We ran BLYP on a (100) slab of tetragonal Sr6MgAg (I4/mmm) (11.4-Å-thick slab) (remark: doubtful) and found that its electronic density of states near the Fermi level (within about 0.2 eV) is 0.921 states/eV per atom. When Zr6GeSb2 (P-62m) is calculated with r2SCAN-L, the electronic density of states near the Fermi level (within about 0.2 eV) is 0.410 states/eV per atom. We ran SOGGA on a (100) slab of tetragonal MoAl (P4/nmm) (9.6-Å-thick slab) and found that its electronic density of states near the Fermi level (within about 0.2 eV) is 0.798 states/eV per atom. When a slab model of the (100) surface of CaRuSn (ca. 9 Å thick, in the ordered crystal's own setting, outermost Ca sites occupied by Sr) is calculated with hybrid DFT (HSE06), the electronic density of states near the Fermi level (within about 0.2 eV) is 0.339 states/eV per atom. When a slab model of the (100) surface of Mg2Ag2In (ca. 8 Å thick, in the ordered crystal's own setting, outermost Ag sites occupied by Cu) is calculated with SCAN+rVV10 (remark: doubtful), the electronic density of states near the Fermi level (within about 0.2 eV) is 0.352 states/eV per atom. When the (100) surface of Mg4ScSe5 (I4/mmm) (7.7 Å film) is calculated with DFT (r2SCAN), the electronic density of states near the Fermi level (within about 0.2 eV) is 0.415 states/eV per atom. We ran DFT-LDA on a sheet of NbMoS4 (Cm) (2 layers) and found that its electronic density of states near the Fermi level (within about 0.2 eV) is 0.560 states/eV per atom. We ran DFT (r2SCAN) on a (110) slab of orthorhombic Ca2AgIn (Pmma) (9.1-Å-thick slab) and found that its electronic density of states near the Fermi level (within about 0.2 eV) is 0.690 states/eV per atom. We ran DFT (PBEsol) on a (11-20) slab of rhombohedral GeSi3C (R-3m) (3.6-Å-thick slab) (remark: doubtful) and found that its electronic density of states near the Fermi level (within about 0.2 eV) is 0.516 states/eV per atom. We ran DFT (PBEsol) on a (010) slab of orthorhombic V5Cu (Cmmm) (6.0-Å-thick slab) and found that its electronic density of states near the Fermi level (within about 0.2 eV) is 1.881 states/eV per atom. When a (100) slab of orthorhombic Pt4CuAl3 (Fmmm) (9.9-Å-thick slab) is calculated with r2SCAN+SOC (remark: doubtful), the electronic density of states near the Fermi level (within about 0.2 eV) is 0.381 states/eV per atom. We ran DFT (PBEsol) on a (001) slab of tetragonal VPd (P4/nmm) (5.9-Å-thick slab) (remark: doubtful) and found that its electronic density of states near the Fermi level (within about 0.2 eV) is 1.413 states/eV per atom.